Simulation summary

Formula, Space group, Method, Result
ThAsO4Cl, No. 129, r²SCAN, net magnetic moment μ 0.00 Bohr magnetons per atom
IrFeBa3O7, No. 107, r²SCAN, formation energy per atom -2.16 eV atom⁻¹